With PET-OMat-S (machine-learned potential), we obtain for In4NP2Sb (space group No. 156) an energy of formation of 0.04 eV per atom.
Calculations on the Rh-Pt-Zn compound RhPt2Zn4 (space group No. 139) with DFT (PBEsol) yield an energy of formation of -0.43 eV per atom.